LaY(10-10) slab in P63/mmc, No. 194, 6.4 Å film
functional: PBE
surface energy σ: 0.81 J m⁻²

ZrO2(100) slab in Pca21, No. 29, 10.5 Å film
functional: LDA
remark: doubtful: it includes the strain energy of another functional's geometry
surface energy σ: 1.70 J m⁻²
lab value: ZrO2 (monoclinic, P21/c): mean surface energy 3.4 J/m² (surface enthalpy, anhydrous surface, averaged over facets, calorimetry on nanoparticles)

Ti2C(11-20) slab in R-3m, No. 166, 6.2 Å film
functional: PBEsol
remark: doubtful: it includes the strain energy of another functional's geometry
surface energy σ: 3.30 J m⁻²

TiSi(100) slab in Cmmm, No. 65, 7.3 Å film
functional: LDA
remark: doubtful: it includes the strain energy of another functional's geometry
surface energy σ: 1.98 J m⁻²

2H-GaAs(10-10) slab, 13.9 Å film
functional: PET-OMAD-S (machine-learned potential)
surface energy σ: 0.57 J m⁻²
lab value: GaAs (zinc-blende, F-43m): surface energy 0.86 J/m² ((110) face)

Ga2NP(100) slab in Pmn21, No. 31, 7.0 Å film
functional: LDA
remark: doubtful: it includes the strain energy of another functional's geometry
surface energy σ: 0.70 J m⁻²

K2MgH2F2(001) slab in I4/mmm, No. 139, 13.3 Å film
functional: PBEsol
surface energy σ: 0.14 J m⁻²

hcp Cd(0001) slab, 10.6 Å film
functional: PBEsol
surface energy σ: 0.51 J m⁻²
lab value: Cd (phase not stated): mean surface energy 0.67 J/m² (573 K)

rutile HfO2 in P42/mnm, (001) surface, 9.6 Å film
functional: MACE-MPA-0 (machine-learned potential)
surface energy σ: 1.77 J m⁻²

byströmite (MgSb2O6), (100) surface plane, 9.5 Å film
functional: PBE
surface energy σ: 1.07 J m⁻²

rock-salt ZnO(110) slab in Fm-3m, No. 225, 7.7 Å film
functional: BLYP+D3
surface energy σ: 2.09 J m⁻²

Ti2HfCN2(010) slab in Immm, No. 71, 8.9 Å film
functional: PBE
surface energy σ: 1.32 J m⁻²

NiFe(100) slab in C2/m, No. 12, 8.3 Å film
functional: PBE
surface energy σ: 1.95 J m⁻²

MgMnGe(100) slab in P4/nmm, No. 129, 9.7 Å film
functional: PBE
surface energy σ: 1.32 J m⁻²

TiOF(0001) slab in R-3m, No. 166, 11.5 Å film
functional: PBEsol
surface energy σ: 0.24 J m⁻²

MgHgS2(110) slab in P4/mmm, No. 123, 10.9 Å film
functional: PBEsol
remark: doubtful: it includes the strain energy of another functional's geometry
surface energy σ: 0.37 J m⁻²

Hf3ZrN4(100) slab in Imm2, No. 44, 6.2 Å film
functional: PBE
remark: doubtful: it includes the strain energy of another functional's geometry
surface energy σ: 2.71 J m⁻²

BaCuO2(001) slab in Cmcm, No. 63, 6.0 Å film
functional: PBEsol
surface energy σ: 0.81 J m⁻²

InGa2AsSb2(11-20) slab in P3m1, No. 156, 8.8 Å film
functional: r2SCAN
remark: doubtful: it includes the strain energy of another functional's geometry
surface energy σ: 0.43 J m⁻²

CsMn2P2(101) slab in I4/mmm, No. 139, 3.7 Å film
functional: MACE-MPA-0 (machine-learned potential)
surface energy σ: 0.90 J m⁻²

NiAs-type TiS(10-10) slab, 5.6 Å film
functional: PBE
surface energy σ: 0.87 J m⁻²

TiGeSi in C2/c, (001) surface, 4.4 Å film
functional: SevenNet-l3i5 (machine-learned potential)
surface energy σ: 1.42 J m⁻²

BN(110) slab in F-43m, No. 216, 3.8 Å film
functional: PBEsol
surface energy σ: 3.42 J m⁻²

monoclinic WP2(100) slab, 3.7 Å film
functional: PBE
surface energy σ: 1.48 J m⁻²